First-principles data

- N substituting for Si at the C49-TiSi$_{2}$(021)/Si(110) interface, 1.19×10¹⁴ atoms/cm²: HSE06 (remark: another sort of site lies lower; a lone dopant may differ; an idealized interface; the same calculation in r2SCAN failed its lab check) Schottky barrier height for electrons, φ$_{Bn}$ 0.39 eV, Schottky barrier height to p-type material, φ$_{Bp}$ 0.76 eV
- Mo(110) on Si3N4(0001) (β-silicon nitride structure): r²SCAN+rVV10 (remark: this method failed its lab check) work of separation 3.08 J/m2, W$_{ad}$ (capped at 2γ_metal) 3.08 J/m2, contact angle θ 95 degrees
- GaSb/In0.4375Al0.5625P0.1875Sb0.8125 on GaSb(110): HSE06+SOC conduction band step from GaSb to In$_{0.4375}$Al$_{0.5625}$P$_{0.1875}$Sb$_{0.8125}$ 0.316 eV, valence band step from In$_{0.4375}$Al$_{0.5625}$P$_{0.1875}$Sb$_{0.8125}$ to GaSb 0.258 eV, calculated band gap E$_{g}$ of GaSb 0.593 eV, calculated band gap E$_{g}$ of In$_{0.4375}$Al$_{0.5625}$P$_{0.1875}$Sb$_{0.8125}$ 1.167 eV
- P6$_{3}$/mmc Zr(0001) on a Fm$\bar{3}$m ScAs(100) substrate: r²SCAN+rVV10 work of separation 2.69 J/m2, minimum interfacial distance 2.81 Å, work function of Zr minus that of ScAs 0.06 eV
- Pnma LaAsTe(100) on Pnma NdBO3(100): r²SCAN+rVV10 work of separation 0.91 J/m2, minimum interfacial distance 2.34 Å, interface dipole 0.22 eV
- Ti$_{2}$Cu$_{3}$ contact on AlN(10$\bar{1}$0): r²SCAN with HSE06 band edges (remark: this method failed its lab check) n-type SBH 1.97 eV, p-type SBH 3.64 eV
- R$\bar{3}$c Ga$_{2}$O$_{3}$(01$\bar{1}$2) on an Im$\bar{3}$m Nb(100) substrate: r²SCAN+rVV10 (remark: carriers leaked into the film; this method missed its lab check) out-of-plane static ε$_{r}$ of the film 13.6
- amorphous Zr0.6Ta0.4O2.2 on GaP: dielectric-dependent PBE0 (remark: a learned potential made the glass; this method failed its lab check) calculated insulator bandgap E$_{g}$ 5.487 eV
- Au$_{3}$W gate electrode on amorphous Al$_{2}$O$_{3}$: r2SCAN (remark: a learned potential made the glass; this method failed a lab check: effective work function on HfO₂) effective workfunction Φ$_{eff}$ 4.830 eV
- Zr$_{5}$Si$_{3}$ contact on Si(100), with Ca segregated at the interface: r²SCAN with HSE06 band edges (remark: this method failed its lab check) n-type SBH 0.19 eV, p-type SBH 0.93 eV
- R$\bar{3}$m CuInO$_{2}$(11$\bar{2}$0)/F$\bar{4}$3m GaAs(110) junction: r²SCAN+rVV10 with HSE06 band edges valence band step from GaAs to CuInO$_{2}$ -0.88 eV, conduction band step from GaAs to CuInO$_{2}$ -0.50 eV
- CuW gate electrode on amorphous Al$_{2}$O$_{3}$: r²SCAN with HSE06 band edges (remark: a learned potential made the glass; doubtful) p-type SBH 4.356 eV
- Ni(111)/InTaO$_{4}$(010) (wolframite structure): r²SCAN+rVV10 with HSE06 band edges n-type SBH 1.88 eV
- In$_{0.1875}$Al$_{0.8125}$N–In$_{0.125}$Ga$_{0.875}$N heterointerface, (0001) orientation, at the in-plane lattice constant of GaN: HSE06+SOC conduction band step from In$_{0.1875}$Al$_{0.8125}$N to In$_{0.125}$Ga$_{0.875}$N -0.662 eV, calculated band gap E$_{g}$ of In$_{0.1875}$Al$_{0.8125}$N 3.668 eV, calculated band gap E$_{g}$ of In$_{0.125}$Ga$_{0.875}$N 2.746 eV
- ZrZn2 on 6H-SiC(0001): r²SCAN with HSE06 band edges (remark: this method failed its lab check) n-type SBH 0.70 eV, p-type SBH 2.21 eV
- monolayer TiS3 on Cu(100): r²SCAN+rVV10 with HSE06 band edges (remark: the sheet didn't stay whole; this method failed a lab check: a barrier's change between two contacts, against spectra) n-type SBH 0.304 eV, p-type SBH 0.811 eV
- I-42d AgAlTe2(110) on F-43m ZnTe(110): r²SCAN+rVV10 work of separation 0.81 J/m2, minimum distance across the interface 2.60 Å, interface dipole 0.09 eV
- P4/nmm PaAs$_{2}$(001) on a Fm$\bar{3}$m SnF$_{3}$(100) substrate: r²SCAN+rVV10 minimum interfacial distance 2.36 Å, interface dipole -0.23 eV
- largely disordered TcZr gate electrode on amorphous ZrO$_{2}$, with 7 O/nm² at the interface: r2SCAN (remark: a learned potential made the glass) Φ$_{m}$,vac (separated metal slab) 4.002 eV
- 4H-SiC covered by amorphous Sr$_{0.6}$Hf$_{0.4}$O$_{1.4}$: r²SCAN with hybrid band edges (remark: a learned potential made the glass; this method failed a lab check: barrier for electrons) CBO (Sr$_{0.6}$Hf$_{0.4}$O$_{1.4}$ minus 4H-SiC) 0.008 eV
- P-4m2 AlGaAs2(112) [zincblende (110)] on Pm-3m Na3OCl(110): r²SCAN+rVV10 work of separation 0.27 J/m2, minimum interfacial distance 3.04 Å, interface dipole 1.14 eV
- crystalline Zr$_{3}$TiN$_{4}$ gate electrode on amorphous HfO$_{2}$, with 7 O/nm² at the interface: r²SCAN with HSE06 band edges (remark: a learned potential made the glass; doubtful) p-type SBH 3.504 eV
- C2/m Ni$_{3}$Sn$_{4}$(001) on top of P$\bar{4}$m2 Ga$_{2}$AsP(001) [zincblende (100)]: r²SCAN+rVV10 with HSE06 band edges (remark: this method failed a lab check: a barrier's change between two metals on one substrate) n-type SBH 1.27 eV, p-type SBH 0.49 eV
- Fm$\bar{3}$m PtIn$_{2}$(111) on a R$\bar{3}$m TlSbTe$_{2}$(0001) substrate: r²SCAN+rVV10 (remark: this method failed a lab check: work of separation) work of separation 0.55 J/m2
- Pm$\bar{3}$m SrMg(100) on a P2$_{1}$/c Ba$_{2}$Bi$_{2}$O$_{5}$(011) substrate: r²SCAN+rVV10 minimum interfacial distance 1.90 Å, interface dipole 1.57 eV
- P$\bar{4}$m2 InGaAs$_{2}$(001) [zincblende (100)] on a Fm$\bar{3}$m NaBr(100) substrate: r²SCAN+rVV10 work of separation 0.47 J/m2, minimum interfacial distance 3.03 Å, interface dipole 0.71 eV
- In0.125Al0.8125Ga0.0625As/AlAs on Al0.25Ga0.75As(001): HSE06+SOC conduction band step from In$_{0.125}$Al$_{0.8125}$Ga$_{0.0625}$As to AlAs -0.074 eV, valence band step from AlAs to In$_{0.125}$Al$_{0.8125}$Ga$_{0.0625}$As 0.168 eV, calculated band gap E$_{g}$ of In$_{0.125}$Al$_{0.8125}$Ga$_{0.0625}$As 1.883 eV, calculated band gap E$_{g}$ of AlAs 1.977 eV
- P-4m2 InGaAs2(100) [zincblende (110)] on I-42d CdSnAs2(110): r²SCAN+rVV10 with HSE06 band edges valence band step from CdSnAs$_{2}$ to InGaAs$_{2}$ -0.01 eV, conduction band step from CdSnAs$_{2}$ to InGaAs$_{2}$ 0.35 eV
- F$\bar{4}$3m GaSb(110) on a P$\bar{4}$m2 CdZnTe$_{2}$(112) [zincblende (110)] substrate: r²SCAN+rVV10 work of separation 1.00 J/m2, minimum distance across the interface 2.63 Å, interface dipole -0.04 eV
- Pm$\bar{3}$m VTc(110) on a P4$_{2}$/mnm MoO$_{2}$(100) substrate: r²SCAN+rVV10 work of separation 3.39 J/m2, minimum interfacial distance 1.93 Å, work function of VTc minus that of MoO$_{2}$ -1.58 eV
- bilayer with TeO$_{2}$ on top of MoTe$_{2}$: HSE06 with r²SCAN's spin-orbit shift calculated band gap E$_{g}$ of MoTe$_{2}$ 1.367 eV, calculated band gap E$_{g}$ of TeO$_{2}$ 3.665 eV
- W$_{3}$Tc gate electrode on amorphous Al$_{2}$O$_{3}$: r²SCAN with HSE06 band edges (remark: a learned potential made the glass; doubtful) p-type SBH 4.322 eV